r2SCAN gives Ca2SbF (Pmmn) (remark: without LO-TO splitting) a highest phonon wavenumber at q = 0 (without LO–TO splitting) of 278 cm^-1.
HISS gives CdO (cadmium oxide) (Fm-3m) (+1.6% (001) biaxial strain) a minimum optical phonon frequency ω_min at the Γ point (imaginary modes negative) of 211.6 cm^-1.
HSE06 predicts that NaTe (P63/mmc) (cell parameters taken from NaSe) has a calculated E_gap of 0.95 eV.
PBEsol predicts that LaAg2As2 (P-3m1) has a DOS within ~0.2 eV of EF of 0.582 states/eV per atom, a Hill-averaged shear modulus GH of 21.34 GPa, an E_Hill of 58.88 GPa, a C11 of 124.9 GPa, a C12 of 55.58 GPa and a C13 of 64.40 GPa.